compound	system	functional	remark	⁹¹Zr anisotropic hyperfine coupling constant b (A∥ = a + 2b) [MHz]
monoclinic ZrO2	Cl replacing O, charge 0, spin 1/2, on the O site with 3 Zr at a mean 2.09 Å, about C1 symmetry, nucleus: Zr with 6 O at 2.10 to 2.27 Å and 1 Cl at 2.44 Å, with the most spin	r2SCAN on HSE06 geometries	hardly checked against measurements for such a metal; the orbital term is left out, and may be large; the isotropic part lacks core polarization; in a test radical the isotropic part was over 25% off the all-electron value	-8.32